We ran DFT (r2SCAN) on a neutral Si vacancy in U4Re7Si6 [Im-3m] (34-atom cell) and found that its avg. 1NN radial relaxation around the defect (+ outward, − inward) is 0.020 Å and its maximum host-atom displacement is 0.147 Å. We ran DFT (r2SCAN) on the neutral V_Zn defect (site 3 of 5) in Ca₂Zn₇Al [P4̄m2, No. 115] (cell size N_atoms = 30) and found that its avg. 1NN radial relaxation around the defect (+ outward, − inward) is -0.012 Å and its maximum host-atom displacement is 0.094 Å.